Simulation summary

crystal  space group  case  method  result  experiment
Pd6AuIn8  R-3  -  PBEsol  ΔH_f -0.46 eV/atom  -
Au4Cu  I4/mmm  (001) surface, 9.7 Å film  EAM (force field)  surface energy per unit area 1.35 J/m2  Cu0.2Au0.8 (alloy): mean surface energy = 1.14 J/m² (1123 K)
Sb2Te3  -  Pb substituting for Sb in a sheet, 25% Pb  PBEsol  vacuum work function 5.07 eV  -
Sc3Ru2PdIn3 (10-10)  P-62m  6.6 Å thick  PBEsol  density of states N(E) averaged over approximately E_F ± 0.2 eV 0.775 states/eV per atom  -